Computed values

## Li2RaSiSe4 [I-42m]
PET-MAD-S 1.6 (machine-learned potential) results
remark: without LO-TO splitting
top zone-centre optical mode: 408 cm-1